Simulation summary

We ran r2SCAN on a Ga atom (neighbours O at 1.79, 1.83, 1.86 and 2.02 Å; nearest metal Ga at 2.82 Å; 2.17 Å from the defect) at an O vacancy (charge +1; the missing O was bonded to 3 Ga; nearest metals Ga at 1.9 Å, Ga at 2.2 Å, Ga at 3.1 Å, Ga at 3.1 Å and Ga at 3.2 Å) in amorphous Ga2O3 (remark: a learned potential made the glass; this form is never the stable one in HSE06) and found that its Ns↑ − Ns↓ in the atom's PAW sphere is 0.005 electrons, its spin-up minus spin-down p occupancy of the atom's PAW sphere is 0.007 electrons and its d component of the site-projected spin magnetisation (PAW sphere) is 0.002 electrons.
When Cu on Ti's site in tetragonal SrTiO3 (I4/mcm) (net spin 1 μB at charge +2 and 0 μB at charge +1) is calculated with DD-r²SCAN (remark: a lower electronic state was found; depends on the cell's size; may include a distortion of the host itself; from an extrapolated curve; such values missed their lab check), the reorganisation energy λ for q = +2, starting at the q = +1 equilibrium geometry is 1.10 eV and the Huang–Rhys factor for lattice relaxation after the charge-state change +1 → +2, evaluated in charge state +2 is 30.
We ran rev-vdW-DF2 on an ordered monolayer of the amine C4H11N (R-NH2 → RNH2*, R = butyl) on (001) face of bare monoclinic ZrO2 (grafting density 2.48 molecules/nm², 2 per simulation cell) (remark: this kind of calculation missed its lab check; includes a rearrangement of the surface) and found that its ML thickness (top atom of uncoated substrate to top atom of film, leaving out H) is 3.6 angstrom.
When a Ta atom (in Cl4Ta; bonded to 4 Cl, and to O and F of the surface) of reacted TaCl5 (split into Cl4Ta (on F, O and Zn) and Cl (on Zn)) on fluorinated wurtzite ZnO(10-10), with 11.9 F per nm² (coverage 0.75 per nm²) is calculated with r²SCAN ΔSCF on r²SCAN+rVV10 geometries (remark: not checked against measurements; the surface is metastable, as it has a lower form; other products may be lower; functionals disagree widely; less sure for a transition metal in a compound), the initial-state part of BE(Ta 4f7/2) − BE(4f7/2 of Ta bonded to 5 Cl in TaCl5 gas) is 1.28 eV.
We ran HSE06 ΔSCF on r²SCAN+rVV10 geometries on a Ta atom (in C10H30N5Ta; bonded to 5 N, and to O of the surface) of reacted Ta(NMe2)5 (split into C8H24N4Ta (on Hf and O) and C2H6N (on Hf)) on pristine (001) facet of m-HfO2 (areal coverage of 0.95 per square nanometer) (remark: not checked against measurements; the surface is metastable, as it has a lower form; includes a rearrangement of the slab; other products may be lower; less sure for a transition metal in a compound) and found that its Ta 4f7/2 binding-energy shift from the gas-phase Ta(NMe2)5 reference (Ta bonded to 5 N) is 1.33 eV.
We ran HSE06 on r²SCAN geometries on an In atom (neighbours O at 2.09, 2.11, 2.22, 2.25, 2.27 and 2.47 Å; nearest metal Zn at 3.12 Å; 3.2 Å from the defect) at interstitial H (charge +1; as a hydroxyl; nearest metals In at 2.6 Å, Zn at 2.6 Å, In at 2.6 Å, In at 2.7 Å and In at 3.2 Å) in amorphous InZnO_x (In/Zn = 1/1) (remark: such values missed their lab check, which had only other elements; a learned potential made the glass) and found that its quadrupole coupling constant C_Q of ¹¹⁵In is 317 MHz and its EFG tensor asymmetry is 0.86.
We ran HSE06 + one-dimensional multiphonon theory on a magnesium-for-titanium substitution in rutile TiO2 (P42/mnm) (total magnetic moment 1 μB for q = -1 and 0 μB for q = -2) (remark: one charge is never the lowest (negative U); depends on the cell's size; other routes probably dominate; such values missed their lab check badly, and real capture can be far faster) and found that its electron trapping cross-section at 300 K, direct multiphonon mechanism, trap charge -1 before capture is 1.6e-23 cm², its electron trapping cross-section at 150 K, direct multiphonon mechanism, trap charge -1 before capture is 1.6e-24 cm², its electron trapping cross-section at 450 K, direct multiphonon mechanism, trap charge -1 before capture is 1.2e-22 cm², its direct multiphonon electron capture coefficient at 300 K for the defect in charge state -1 is 1.9e-16 cm³/s and its Ea of the electron capture cross section around 300 K, defect initially in charge state -1 is 0.12 eV.
When a Cl atom (in C2H5Cl3W; bonded to W; accepting an H bond from O; one of 3 alike) of the adsorbed product of the step O-WCl4* + BEt3 → O-WEtCl3* + BEt2Cl (earlier: WCl5 binds at O-H and loses Cl as HCl) on α-cristobalite SiO2(101) with 4.9 single silanols per nm² (coverage 0.61 per nm²) is calculated with r²SCAN ΔSCF on r²SCAN+rVV10 geometries (remark: its lab check passed, but had no case like this; the product may have lower forms), the Cl 2p3/2 binding energy (referenced to the vacuum level of the adsorbate-free surface, calibrated to one measured line) is 204.78 eV.
When an O atom (neighbours Zn at 1.98 Å (which has 4 O), Zn at 2.00 Å (5 O), In at 2.21 Å (6 O), In at 2.36 Å (6 O)) in amorphous InZnO_x (In/Zn = 1/2) (pristine, quenched model 7, 1 eV broadening, energies calibrated against the measured ZnO peak) is calculated with r²SCAN with half a core hole (remark: such values missed their lab check; a learned potential made the glass), the X-ray absorption onset E_onset at the O K edge (0.25 Mb criterion) is 531.28 eV, the O K-edge absorption centroid position in the 528–548 eV window is 538.34 eV, the energy of the 1st of 3 peaks in the oxygen K-edge X-ray absorption spectrum is 533.1 eV, the hν at the 2nd of 3 O K-edge absorption maxima is 537.2 eV and the position of the 3rd of 3 oxygen K-edge X-ray absorption peaks is 544.2 eV.
We ran r²SCAN ΔSCF on r²SCAN+rVV10 geometries on a surface O atom (bonded to H and Si, and to Al of the adsorbate; donating an H bond to N; 0.1 Å below the adsorbate-free surface's top heavy atom) beside intact adsorbed AlMe3 on (0001) surface of β-Si3N4 with OH and NH coverages of 6.0 and 6.0 nm⁻² (areal coverage of 0.67 per square nanometer) (remark: its lab check passed, but had no case like this; the surface is metastable, as it has a lower form) and found that its O 1s binding energy (referenced to the vacuum level of the adsorbate-free surface, calibrated to one measured line) is 538.46 eV.
We ran r2SCAN on an O atom (bonded to 3 In; 2.28 Å from the defect) at an O vacancy holding two H (charge 0; as two H on metals; the missing O was bonded to 2 In and 2 Ga; nearest metals Ga at 1.8 Å, In at 2.3 Å, Ga at 2.5 Å, In at 2.6 Å and Ga at 3.5 Å) in amorphous In-Ga oxide (In:Ga = 3:1) (remark: such values missed their lab check; a learned potential made the glass) and found that its ¹⁷O quadrupole coupling constant (C_Q) is 6.27 MHz and its EFG tensor asymmetry is 0.33.
When a Zn atom (bonded to 5 O; 2.35 Å from the defect) at interstitial H (charge -1; as a hydroxyl; nearest metals Zn at 2.2 Å, Zn at 2.4 Å, Zn at 2.4 Å, Zn at 2.4 Å and Zn at 2.7 Å) in amorphous GaZnO_x (Ga/Zn = 1/2) is calculated with HSE06 on r²SCAN geometries (remark: such values missed their lab check; a learned potential made the glass; metals trap two of the electrons, and in HSE06 such forms are almost never as stable as charge +1; includes a lasting rearrangement of the glass), the nuclear quadrupole coupling constant C_Q of ⁶⁷Zn is -17.4 MHz.
We ran HSE06 on a magnesium-for-germanium substitution in hexagonal GeO2 (charge -1, spin 1/2, about C2 symmetry, nucleus: O with 1 Ge at 1.74 Å and 1 Mg at 1.96 Å, with the most spin, mean of 2 alike) and found that its isotropic hyperfine interaction with the oxygen-17 nucleus is -38.6 MHz, its ¹⁷O dipolar hyperfine coupling T (A∥ = a_iso + 2T) is -75.4 MHz, its ¹⁷O quadrupole coupling constant is 8.18 MHz, its asymmetry parameter of the electric-field-gradient (EFG) tensor is 0.55, its atomic spin population (Voronoi partitioning) is 0.486 electrons and its Ns↑ − Ns↓ in the atom's PAW sphere is 0.008 electrons.
When the removal of one surface atom as AgO(g) on O/Ag(100) with 0.8 O atoms nm⁻² adsorbed on the originally clean surface (1.33 nm² supercell) is calculated with r²SCAN+rVV10 (remark: not checked against measurements; an upper bound), the energy of removal at the most favourable site found, using surface ligands where any are needed is 5.26 eV.
When MoBr4(ads) → MoBr3(ads) + Br(ads) on MoSi2(112) (tetragonal, Si termination, Cl precoverage 8.1 nm⁻²) (supercell area of 1.24 nm²) is calculated with harmonic transition-state theory on rev-vdW-DF2 (remark: this method missed its lab check on clean surfaces' barriers; the surface itself rearranges; the layer has a lower arrangement that the search missed; the saddle has no imaginary mode on a rigid slab; the layer rearranges into a higher form than its reference, and a lower one may exist; may include a further rebuilding of the surface; may be too fast, as any rise to the separated fragments isn't counted), the log10(k1/s⁻¹), forward step, T = 200 °C is -2.3, the log10(k1/s⁻¹), forward step, T = 300 °C is -0.1 and the log10(k1/s⁻¹), forward step, T = 400 °C is 1.4.
When Ge_As substitutional defect at a 30° Shockley partial with Ga core in GaAs (F-43m) (Burgers vector 1/6⟨112⟩, line along ⟨110⟩, glide plane (111), core structure: glide set, with its core atoms paired along the line, one defect per 16.0 Å of line) is calculated with HSE06 on r²SCAN geometries (remark: not checked against measurements; includes the potential of a charged line, which depends on the cell), the ε(+1/-1) − E_VBM,bulk at the core is 0.68 eV.
When gaseous GeCl2(NMe2)2 (name: dichlorobis(dimethylamino)germane) is calculated with G0W0@ωB97X-D3(BJ)//ωB97X-D3(BJ) (remark: not checked against measurements), the negative of the energy of occupied level 16 relative to vacuum, counted from the highest, degenerate levels grouped is 20.5 eV, the negative of the energy of occupied level 17 relative to vacuum, counted from the highest, degenerate levels grouped is 21.1 eV, the negative of the energy of occupied level 18 relative to vacuum, counted from the highest, degenerate levels grouped is 23.2 eV, the negative of the energy of occupied level 19 relative to vacuum, counted from the highest, degenerate levels grouped is 24.6 eV, the negative of the energy of occupied level 20 relative to vacuum, counted from the highest, degenerate levels grouped is 25.1 eV and the negative of the energy of occupied level 21 relative to vacuum, counted from the highest, degenerate levels grouped is 28.1 eV.
When the complex formed by a fluorine-for-carbon substitution and a vanadium-for-silicon substitution in 4H-SiC (4H polytype, C(h) and Si(k) sites, q = +1, S = 3/2, ~C1) is calculated with r²SCAN on HSE06 geometries (remark: this charge is never the stable one; a state with opposed spins is lower; the ground state is unsure), the N↑ − N↓ summed over all C atoms is 0.20 electrons, the N↑ − N↓ summed over all F atoms is 0.15 electrons, the N↑ − N↓ summed over all Si atoms is 0.69 electrons and the N↑ − N↓ summed over all V atoms is 1.96 electrons.
When an ordered monolayer of the sulfonic acid C10H5F17O3S (R-SO3H → RSO3* + ½ H2, R = 1H,1H,2H,2H-perfluorodecyl) on clean copper (100) surface (grafting density 3.16 molecules/nm², 1 per simulation cell) is calculated with rev-vdW-DF2 (remark: this kind of calculation missed its lab check), the ML thickness (top atom of uncoated substrate to top atom of film, leaving out H) is 13.8 angstrom.
When a Zn atom (bonded to 4 O; 3.77 Å from the defect) at interstitial H (charge -1; as a hydroxyl; nearest metals Zn at 2.5 Å, Ga at 2.7 Å, Zn at 2.7 Å, In at 2.9 Å and In at 2.9 Å) in a-InGaZnO (In:Ga:Zn = 2:1:3) is calculated with r2SCAN (remark: not checked against measurements; a learned potential made the glass; it may ionize in a larger cell; metals trap two of the electrons, and in HSE06 such forms are almost never as stable as charge +1; includes a lasting rearrangement of the glass; without the cell's charged background, about 0.2 eV higher per unit of positive charge; with the core hole its sign may differ), the Zn 1s binding energy shift in the initial-state approximation, relative to the Zn mean in the pristine film is 0.10 eV and the initial-state Zn 1s core-level binding energy shift relative to the same atom in the defect-free structure is -0.01 eV.
When the Si-Si cleavage reaction between F⁻(aq) and the SiF3-SiH(SiH3)2 cluster model of silicon (explicit solvation by 3 further H2O, 1 mol dm⁻³ etchant, by an associative mechanism) is calculated with ωB97M-V/SMD//B3LYP-D4 (remark: this method missed its lab check; no saddle was found, so a constrained structure stands in for it), the relative Gibbs energy of TS1 (Si-F formation, 25 °C, separated reactants taken as zero) is 27.6 kJ/mol.
We ran LAK on r²SCAN geometries on Cl:CdS in the wurtzite (P6₃mc) structure at [Cl] = 5.5×10²⁰ cm⁻³, i.e. 2.78% of the S sites (periodic dopant array, charge state q = 0, cell fixed to the undoped r2SCAN+rVV10 lattice, no SOC) (remark: not checked against measurements) and found that its v_doped/v_undoped (band velocity at the Fermi surface, supercell folding corrected) is 0.99, its band-unfolding weight on the Fermi surface is 97 %, its fraction of the band's weight on chlorine at the Fermi surface is 1.6 % and its contribution of the replaced host atom to the band at the Fermi surface before doping is 1.4 %.
We ran LAK on r²SCAN geometries on a Zn atom (bonded to 4 O; 3.46 Å from the defect) at an O vacancy (charge +2; the missing O was bonded to 1 In and 2 Ga; nearest metals Ga at 2.4 Å, In at 2.5 Å, Ga at 3.4 Å, In at 3.4 Å and Ga at 3.4 Å) in a-InGaZnO (In:Ga:Zn = 2:3:1) (remark: such values missed their lab check; a learned potential made the glass; includes a lasting rearrangement of the glass) and found that its nuclear quadrupole coupling constant C_Q of ⁶⁷Zn is -26.8 MHz.
We ran r2SCAN on the zinc-vacancy pair (Zn_In–Va_In) in bixbyite In2O3 (at In sites with 6 O neighbors (average 2.18 Å) and 6 O neighbors (average 2.19 Å), spin moment 2 μB in the 0 charge state and 1 μB in the -1 charge state) (remark: the carrier changes its orbital on the way; one vibration describes it poorly; the host also self-traps holes; from an extrapolated curve; such barriers missed their lab check, and real ones can be far lower) and found that its classical activation energy for hole capture at charge -1, from the CC diagram is 0.02 eV.